First-principles data

1. InGa6As4Sb3 [#1], neutral arsenic vacancy defect (VAs) (site 1 of 4), 28-atom cell: HSE06 hybrid DFT computed gap between filled and empty levels 0.000 eV